DFT results

Calculations on I_S-doped cubic ZnS (F-43m) at 6.25% S-site occupancy (1.6×10^21 cm^-3) (periodic array of neutral dopants, at the undoped r2SCAN lattice, site symmetry -43m) with DFT (r2SCAN) (remark: not checked against measurements) yield a mean nearest-neighbor distance of I of 2.786 Å, a displacement of I from the lattice site of 0.00 Å and a mean nearest-neighbor distance of the replaced atom in the undoped host of 2.334 Å.